Ge on Si's site near the interface of SiO2 on Si0.75Ge0.25(110) strained to Si, site in the amorphous SiO₂ film, 0.6 Å off interface 1, CN = 4 (O) | HISS (remark: one site in one model; shallow levels aren't counted) | stable charge state q for EF anywhere in the Si₀.₇₅Ge₀.₂₅ band gap: 0.00 e